crystal & case & method & remark & result \\
\hline
Ga on As's site near the interface of Al2O3 on cation-terminated In0.5Ga0.5As(001) & 2.6 Å into the In0.5Ga0.5As from interface 1, the upper cation-terminated (001) face of In0.5Ga0.5As against Al2O3, at a site bonded to 2 Ga + 2 In & r2SCAN & one site in one model; includes a wider rearrangement of the stack; not converged with the cell's size; its depth differs with its charge; the same calculation in HSE06 missed its lab check & effective correlation energy U_eff at charge state +1 -0.60 eV; effective correlation energy U_eff at charge state 0 1.11 eV \\
N on O's site near the interface of amorphous Al2O3 on amorphous InGa3Zn2O8 & 1.2 Å into the amorphous Al2O3 from interface 1, at a site bonded to 2 Al + 1 Ga & TASK & one site in one model; includes a wider rearrangement of the stack; not converged with the cell's size; the same calculation in HSE06 missed its lab check & effective correlation energy U_eff at charge state +2 0.00 eV \\
interstitial H near the interface of GeO2 on Ge(111) & 2.9 Å into the Ge from interface 1, bonded to 1 Ge at charge +1, bonded to 1 Ge at charge -1 & TASK & one site in one model; its depth differs with its charge; the same calculation in HSE06 missed its lab check & effective correlation energy U_eff at charge state 0 0.49 eV \\
a-ZrO2/a-SiO2 interface with a nearby oxygen vacancy & site in the amorphous ZrO2 film, 3.0 Å off interface 2, CN = 4 (Zr) & HSE06 & one site in one model; a lower structure may be missing; this method missed its lab check & effective correlation energy U_eff at charge state +1 -0.86 eV \\
a-HfO2/a-Al2O3 interface with a nearby oxygen vacancy & site in the amorphous HfO2 film, 4.1 Å off interface 1, CN = 3 (Hf) & HSE06 & one site in one model; this method missed its lab check & effective correlation energy U_eff at charge state 0 1.44 eV; effective correlation energy U_eff at charge state -1 0.14 eV \\
Si replacing Al near the interface of an amorphous Al2O3 layer on amorphous SiO2 & site in the amorphous Al2O3 film, 1.7 Å off interface 2, CN = 4 (O) & r2SCAN & one site in one model; includes a wider rearrangement of the stack; not converged with the cell's size; an unsure charge correction; the same calculation in HSE06 missed its lab check & effective correlation energy U_eff at charge state 0 -1.41 eV \\
In replacing Hf near the interface of an amorphous HfO2 layer on amorphous InGaZn4O7 & site in the amorphous HfO2 film, 0.6 Å off interface 2, CN = 7 (O) & HSE06 & one site in one model; involves a charge at which the stack's own anions bond to each other; not converged with the cell's size; this method missed its lab check & effective correlation energy U_eff at charge state 0 -1.01 eV \\
a Ga vacancy near the interface of pseudomorphic Al0.25Ga0.75N on GaN(0001) & 3.6 Å into the GaN from interface 1, the Ga face, (0001), of GaN against Al0.25Ga0.75N, at a site bonded to 4 N & r2SCAN & one site in one model; the defect moves or rebonds away from this site; a broken-symmetry spin state; the same calculation in HSE06 missed its lab check & effective correlation energy U_eff at charge state +2 -0.43 eV; effective correlation energy U_eff at charge state +1 0.11 eV \\